Calculated properties

| compound | space group | case | functional | result | observed |
|---|---|---|---|---|---|
| Ca₆Sn₂NH | Fm3̄m | temperature: 300, mass of: H, mass: 19.0 | Boltzmann equation in r2SCAN, with H's mass set to 19 | share of the lattice thermal conductivity that is tunnelling between modes at 300 K by the Boltzmann equation in r2SCAN, with one element's mass changed 7.31 %; share of the heat-carrying phonons' scattering that is by four-phonon collisions at 300 K by the Boltzmann equation in r2SCAN, with one element's mass changed 14.9 %; free path beyond which half of the heat is carried at 300 K by the Boltzmann equation in r2SCAN, with one element's mass changed 17.0 nm; lattice thermal conductivity along a at 300 K by the Boltzmann equation in r2SCAN, with one element's mass changed 3.35 W/(m K); lattice thermal conductivity along b at 300 K by the Boltzmann equation in r2SCAN, with one element's mass changed 3.35 W/(m K); lattice thermal conductivity along c at 300 K by the Boltzmann equation in r2SCAN, with one element's mass changed 3.35 W/(m K) | - |
| KNaPbCd₃O₆ | P3₁12 | - | DFT-r2SCAN | net magnetic moment 0.0 μB per atom | - |
| LaBiAl2O6 | R3 | - | DFT-r2SCAN | shear modulus 109 GPa; Young's modulus 271 GPa | - |
| Sc3Zr5Ti | P-62m | - | DFT-PBEsol | shear modulus 51 GPa; Young's modulus 128 GPa | - |
| HfPd2Ag3 | P4/mmm | (113) surface | DFT-PBEsol | work function 4.6 eV | - |
| GeSi3S8 | P-4 | - | r2SCAN+rVV10 | mean linear thermal expansion at 300 K in the full quasi-harmonic approximation by r2SCAN 10.2 10⁻⁶/K; share of the positive part of the expansion at 300 K that modes with a negative Grüneisen parameter cancel, by r2SCAN 0.00 % | - |
| silicon carbide (SiC) | R3̄m | - | DFT-r2SCAN | shear modulus 34 GPa; Young's modulus 91 GPa | SiC (phase not stated): shear modulus 168 GPa (298 K), Young's modulus 420 GPa (fibre) |
| Cs4Cd2GeSiTe8 | Pca21 | - | r2SCAN+rVV10 | volume 39 Å³ per atom | - |
| HfSBr | R3m | - | r2SCAN+rVV10 | bulk modulus 43 GPa | - |
| NbRuSn | F4̄3m | - | DFT-r2SCAN | net magnetic moment 0.0 μB per atom | - |
| KTlTe | Pnma | - | r2SCAN+rVV10 | volume 37 Å³ per atom | - |
| ZnIn2SnP4 | I-42m | - | DFT-r2SCAN | lattice thermal conductivity in its best direction at 300 K by the Boltzmann equation in r2SCAN 38.65 W/(m K) | - |